With r²SCAN+rVV10, we obtain for amorphous In49Sn39Si12 oxide (remark: a learned potential made the glass) a density (d) of 6.240 g/cm³, a Young's modulus (Y) of 112 GPa, an average cation coordination of 5.53, an average bond distance of 2.071 Å and a formation energy per atom (E_form) of -1.92 eV/atom.